DFT results

DFT (r2SCAN) run on PtCuAgIn (space group F-43m) finished: average volume per atom = 16.1 Å3/atom
hybrid DFT (HSE06) run on PtBa₆S₅ (space group C2/m) finished: theoretical energy gap = 3.28 eV